combined attack of HF(aq) and H3O⁺(aq) that cleaves the Si–N bond in silicon nitride modeled as the cluster Si(OH)3-N(SiH3)2, 3 further explicit waters, etchant at 1 mol/L, its parts already together, associative path | PBE0-D3(BJ)/SMD//B3LYP-D4 (remark: this method missed its lab check; the change with temperature is unreliable; ωB97M-V's Si-N barriers are far below those from measured etch rates) | log10 of the per-bond transition state theory rate in s⁻¹ at 80 °C with 1 M preformed etchant complex: 2.4
MnP-type nickel monosilicide [Pnma, orthorhombic], diffusion of Ni-site Pt via Ni vacancies, path: the lowest for long-range travel along one line | RPBE (remark: a rival form or path lies close; not checked against measurements) | lowest principal value of the migration dipole tensor, P_saddle − ⟨P_ground⟩ with the ground state averaged over its orientations (positive when it dilates the lattice): 0.4 eV | second-largest eigenvalue of the migration dipole tensor P_sad − ⟨Pgs⟩, ground state averaged over its orientations, positive sign for dilation: 3.6 eV | largest principal value of the saddle-point elastic dipole tensor relative to the orientationally averaged ground-state dipole tensor (positive for lattice expansion): 6.1 eV